First-principles data

## Na3WO4Cl [P4/nmm]
r²SCAN results
ε_inf: 2.54
ionic dielectric constant: 3.15
n: 1.59
optical anisotropy Δn: 0.001
normal-incidence reflectance below the band gap: 0.052
electronic polarizability volume: 12.0 Å³ per formula unit

## Tl2TiO3 [Pnma]
HSE results
ε_inf: 4.88
n: 2.21
optical anisotropy Δn: 0.090
normal-incidence reflectance below the band gap: 0.142
electronic polarizability volume: 15.6 Å³ per formula unit

## NiAl2S4 [Imma]
HSE results
ε_inf: 6.54
n: 2.56
optical anisotropy Δn: 0.042
normal-incidence reflectance below the band gap: 0.192
electronic polarizability volume: 18.9 Å³ per formula unit

## La3YZr4O14 [R-3m]
r²SCAN results
remark: has imaginary modes
ε_inf: 4.44
n: 2.11
optical anisotropy Δn: 0.002
normal-incidence reflectance below the band gap: 0.127
electronic polarizability volume: 39.4 Å³ per formula unit
maximum polar LO phonon wavenumber: 668 cm-1

## FeAs4 [C2/m]
r²SCAN results
ε_inf: 21.1
ionic dielectric constant: 4.47
n: 4.59
optical anisotropy Δn: 0.374
normal-incidence reflectance below the band gap: 0.412
electronic polarizability volume: 18.8 Å³ per formula unit

## La3CoWO6S3 [P6_3/m]
HSE results
ε_inf: 6.07
n: 2.46
optical anisotropy Δn: 0.262
normal-incidence reflectance below the band gap: 0.179
electronic polarizability volume: 31.7 Å³ per formula unit

## Ag2ReCl6 (silver hexachlororhenate(IV)) [R-3]
HSE results
ε_inf: 4.14
n: 2.03
optical anisotropy Δn: 0.050
normal-incidence reflectance below the band gap: 0.116
electronic polarizability volume: 24.7 Å³ per formula unit

## As4Se2S3 [C2/c]
r2SCAN and r2SCAN+rVV10 results
remark: has imaginary modes
ε_inf: 8.65
n: 2.94
optical anisotropy Δn: 0.728
normal-incidence reflectance below the band gap: 0.243
electronic polarizability volume: 39.6 Å³ per formula unit
maximum polar LO phonon wavenumber: 361 cm-1

## SrZrO3 [Imma]
HSE results
ε_inf: 4.01
n: 2.00
optical anisotropy Δn: 0.016
normal-incidence reflectance below the band gap: 0.112
electronic polarizability volume: 8.33 Å³ per formula unit

## BaMgSe2 [Cmcm]
r2SCAN and r2SCAN+rVV10 results
remark: has imaginary modes
ε_inf: 4.89
n: 2.21
optical anisotropy Δn: 0.031
normal-incidence reflectance below the band gap: 0.142
electronic polarizability volume: 15.8 Å³ per formula unit
maximum polar LO phonon wavenumber: 352 cm-1

## Ba2LaInS5 [Cmc21]
r2SCAN and r2SCAN+rVV10 results
ε_inf: 5.44
ionic dielectric constant: 8.85
n: 2.33
optical anisotropy Δn: 0.074
normal-incidence reflectance below the band gap: 0.160
electronic polarizability volume: 35.3 Å³ per formula unit

## KNaPrNbO5 [P4/nmm]
r²SCAN results
ε_inf: 3.37
ionic dielectric constant: 9.49
n: 1.84
optical anisotropy Δn: 0.059
normal-incidence reflectance below the band gap: 0.087
electronic polarizability volume: 14.5 Å³ per formula unit

## YCuO3 [Pbcm]
r²SCAN results
ε_inf: 6.51
ionic dielectric constant: 7.00
n: 2.55
optical anisotropy Δn: 0.682
normal-incidence reflectance below the band gap: 0.191
electronic polarizability volume: 9.32 Å³ per formula unit

## wurtzite beryllium telluride
r²SCAN results
ε_inf: 6.83
ionic dielectric constant: 1.21
n: 2.61
optical anisotropy Δn: 0.034
normal-incidence reflectance below the band gap: 0.199
electronic polarizability volume: 7.14 Å³ per formula unit
measured: BeTe (F-43m): refractive index = 2.65 (at 589 nm); BeTe (zinc blende, F-43m): electronic permittivity = 7 (298 K, infrared reflection)

## Mg2Al2Se5 [P-3m1]
r2SCAN and r2SCAN+rVV10 results
ε_inf: 5.38
ionic dielectric constant: 4.05
n: 2.32
optical anisotropy Δn: 0.038
normal-incidence reflectance below the band gap: 0.158
electronic polarizability volume: 29.5 Å³ per formula unit

## YZnF5 [C2/c]
HSE results
ε_inf: 2.12
n: 1.46
optical anisotropy Δn: 0.015
normal-incidence reflectance below the band gap: 0.035
electronic polarizability volume: 6.60 Å³ per formula unit